Simulation summary

an NbOI2-type monolayer of NbOBr2, at -1% biaxial strain, in a form with the cell's two metals shifted opposite ways, on the polar form's lattice
functional: DFT (r2SCAN)
remark: not checked against measurements
relative energy (polar phase set to zero): 5.05 meV per 8-atom cell

monolayer TaOClI in the NbOI2 structure with alternating Cl and I bridges and metal–metal dimers across the Cl bridges, with the ferroelectric distortion removed, ferroelectric-phase lattice kept
functional: DFT (LDA)
remark: not checked against measurements; it has no polar well
relative energy (polar phase set to zero): 0.0 meV per 8-atom cell

monolayer of TiOBr2 isostructural with NbOI2, antipolar form, alternate rows of cells reversed, at the polar phase's lattice
functional: DFT-PBEsol
remark: not checked against measurements
relative energy (polar phase set to zero): 1.9 meV per 8-atom cell

NbOI2-type monolayer NbOClBr oriented with Cl above and Br below, with the ferroelectric distortion removed, ferroelectric-phase lattice kept
functional: r2SCAN+rVV10
remark: not checked against measurements
relative energy (polar phase set to zero): 32.69 meV per 8-atom cell